HSE06 predicts that Lu substitutional at the W site of freestanding single-layer 2H-WSe2 (remark: such sites, shapes and spins missed their lab check) has a distance from Lu to the nearest Se atom, charge state q = +1 of 2.67 Å, a Lu Bader charge, charge state +1 of 1.72 e, a distance from Lu to the nearest Se atom, charge state q = 0 of 2.69 Å, a Lu Bader charge, charge state 0 of 1.71 e, a distance from Lu to the nearest Se atom, charge state q = -1 of 2.68 Å and a Lu Bader charge, charge state -1 of 1.70 e.